Calculated properties

Formula, System, Theory, Remark, Smallest bonded Ni–Si distance [angstrom], Distance from Ni to its farthest bonded Si neighbor [angstrom], Nickel–chlorine bond distance to the adsorbate [angstrom]
"bare NiSi(010), in the setting Pnma, whose b is the shortest axis", "surface Ni atom (bonded to 4 Si, and to Cl of the adsorbate; 0.2 Å above the adsorbate-free surface's top heavy atom) beside intact adsorbed SiMe3Cl, coverage 0.89 per nm²", r²SCAN+rVV10, "the thin slab distorts; the surface is metastable, as it has a lower form; at best metastable, as a reacted form is lower", 2.24, 2.36, 2.44